Au$_{B}$ in titanium diboride (#191) (rich limits set by the pure elements or spontaneous vacancies, ignoring other compounds) was studied in optB86b-vdW on r2SCAN geometries (remark: not checked against measurements; may not be converged with the cell's size), where its heat of solution of bulk gold at the Ti-rich limit equals 5.16 eV and its heat of solution of bulk gold at the B-rich limit equals 6.81 eV.
Within r2SCAN+rVV10 + harmonic transition-state theory on rescaled rev-vdW-DF2 geometries and vibrations, boron ingress at the Co/Si-terminated (110) face of CoSi$_{2}$ (1.2 B atoms/nm², from its most stable site on the surface to that up to 2.15 Å deep) (remark: not checked against measurements) is found to have a decadic logarithm of the 200 °C rate coefficient in s⁻¹ of 7.3, a decadic logarithm of the 300 °C rate coefficient in s⁻¹ of 8.3 and a decadic logarithm of the 400 °C rate coefficient in s⁻¹ of 9.0.
the reduction [Sn(C$_{6}$H$_{4}$O$_{2}$)(OH)$_{4}$]²⁻ + 2 H⁺ + 2 e⁻ = [Sn(C$_{6}$H$_{4}$O$_{2}$)(OH)$_{2}$]²⁻ + 2 H$_{2}$O in aqueous solution (ligand, in any protonation state: catecholate) was studied in r2SCAN-D4/SMD//B3LYP-D4 with no outer waters (remark: the same calculation in ωB97M-V/SMD missed its lab check; the method's mean absolute error on like measurements is 0.26 V), where its standard reduction potential vs. SHE equals -0.19 V.
Within r2SCAN ΔSCF on HSE06 geometries, a Ga atom (bonded to 4 N at 1.94 to 1.96 Å; 1.9 Å from the defect's centre; 1.6 Å into the Al0.25Ga0.75N from the interface at the N face (000-1) of Al0.25Ga0.75N) at an N dangling bond (backed by three Ga) (charge 0; spin moment 1 μB; 1.2 Å into the Al0.25Ga0.75N from the interface at the N face (000-1) of Al0.25Ga0.75N) in a stack of Al$_{0.25}$Ga$_{0.75}$N(0001)–Al$_{2}$O$_{3}$ interface structure (remark: atoms' shifts narrowly missed their lab check; one small model of the interface; the glass has partly ordered; the mean of any spin-split line) is found to have a Ga 2p XPS chemical shift relative to the average binding energy inside defect-free Al$_{0.25}$Ga$_{0.75}$N of 0.16 eV.
Within G0W0@ωB97X-D3(BJ)//ωB97X-D3(BJ), gaseous InCl(NEt2) (name: chloro(diethylamido)indium) (remark: not checked against measurements) is found to have an ionization energy of occupied level 1, counted from the highest, degenerate levels grouped of 8.5 eV, an ionization energy of occupied level 2, counted from the highest, degenerate levels grouped of 9.7 eV, an ionization energy of occupied level 3, counted from the highest, degenerate levels grouped of 9.9 eV, an ionization energy of occupied level 4, counted from the highest, degenerate levels grouped of 10.1 eV, an ionization energy of occupied level 5, counted from the highest, degenerate levels grouped of 10.5 eV and an ionization energy of occupied level 6, counted from the highest, degenerate levels grouped of 11.0 eV.
Within ωB97M-V/SMD//B3LYP-D4, TS1 for HF$_{2}$⁻-induced cleavage of the Si-Si bond of the Si cluster model SiF$_{3}$-SiH$_{2}$F in water (3 further explicit waters, etchant at 1 mol/L, associative path; at this point: Si-O forms and H transfer) is found to have a Wiberg bond order between the central Si and the leaving Si of 0.89, an IAO net charge q(Si) of the central atom of 1.63 e, an IAO partial charge of the leaving silicon atom of 0.85 e and a Wiberg bond index of the forming Si–O bond of 0.25.
Within PBEsol on HSE06 geometries, a Ge$_{Zr}$-V$_{O}$ pair in baddeleyite (zirconium oxide) (charge -1, spin 1/2, on the O site with 3 Zr at a mean 2.09 Å, about C1 symmetry, nucleus: O with 1 Ge at 1.88 Å and 2 Zr at 2.05 to 2.16 Å, 1.88 Å from the atom with the most spin) is found to have an isotropic hyperfine parameter a for ¹⁷O of -15.5 MHz, a ¹⁷O anisotropic HFCC A$_{aniso}$ (A∥ = A$_{iso}$ + 2A_aniso) of -5.17 MHz, a C$_{Q}$(¹⁷O) of -3.17 MHz and a ∫(ρ↑ − ρ↓) dV over the atom's Voronoi cell of 0.036 electrons.
Within HSE06, vanadium on the aluminum site in wurtzite aluminium nitride (#186) (charge 0, spin 1, about C3v symmetry, nucleus: N with 3 Al at 1.87 to 1.89 Å and 1 V at 1.97 Å, 1.97 Å from the atom with the most spin, mean of 3 alike) is found to have a principal component of A(¹⁴N) with the smallest absolute value of -2.18 MHz, a ¹⁴N principal hyperfine coupling constant (middle by magnitude) of -2.85 MHz, a ¹⁴N HFC tensor principal value of greatest magnitude of -3.75 MHz and a core-polarization contribution to the ¹⁴N isotropic hyperfine coupling constant of 0.04 MHz.
Within HSE06 on r2SCAN geometries, a Zn atom (neighbours O at 1.96, 1.97, 2.04 and 2.05 Å; nearest metal Zn at 2.65 Å; 3.93 Å from the defect) at an O vacancy (charge +2; the missing O was bonded to 2 Ga and 1 Zn; nearest metals Ga at 3.0 Å, Zn at 3.0 Å, Ga at 3.0 Å, Ga at 3.0 Å and Ga at 3.7 Å) in amorphous Ga-Zn mixed oxide with a molar Ga-to-Zn ratio of 1:1 (remark: such values missed their lab check; a learned potential made the glass; includes a lasting rearrangement of the glass) is found to have a nuclear quadrupole coupling constant C_Q of ⁶⁷Zn of -17.8 MHz and an electric-field-gradient (EFG) asymmetry η of 0.74.
A S$_{O}$-V$_{O}$ pair in rutile germanium oxide (#136) (in the lowest form on its migration path) was studied in HSE06 (remark: a rival form or path lies close; not checked against measurements), where its lowest eigenvalue of the elastic dipole tensor in charge state 0 (positive for lattice expansion) equals 6.4 eV, its intermediate eigenvalue of the elastic dipole tensor in charge state 0 (positive for lattice expansion) equals 17.8 eV and its highest principal component of the elastic dipole tensor, P$_{max}$ (charge state 0, positive for expansion of the host) equals 19.9 eV.
Within r2SCAN+rVV10//rev-vdW-DF2, crystalline V(C$_{5}$H$_{5}$)$_{2}$F (molecular crystal, space group P2/c, 4 formula units per primitive cell) (remark: the same calculation in rev-vdW-DF2 missed its lab check on differences between like compounds; melting and decomposition are ignored) is found to have a decadic logarithm of the saturation pressure p$_{sat}$ in Pa at 25 °C of -3.1, a decadic logarithm of the saturation pressure p$_{sat}$ in Pa at 50 °C of -1.6, a decadic logarithm of the saturation pressure p$_{sat}$ in Pa at 100 °C of 0.7, a decadic logarithm of the saturation pressure p$_{sat}$ in Pa at 150 °C of 2.4 and a sublimation temperature T$_{sub}$ at a vapour pressure of 1 mmHg of 414 K.
Within HSE06, O-deficient site (V_O) with 2 H added, close to the a-Al$_{2}$O$_{3}$/a-SiO$_{2}$ interface (0.5 Å into the amorphous SiO2 from interface 1) (remark: one site in one model; the passivant doesn't stay bonded at the defect) is found to have a M$_{tot}$ (spin) for charge state +4 of 0.00 μB.